| Formula | Space group | System | Theory | Remark | Highest Γ-point phonon frequency [cm-1] |
|---|---|---|---|---|---|
| NiYLiSi | #216 | same cell size and shape as LiYPdSi | LDA | without LO-TO splitting | 363 |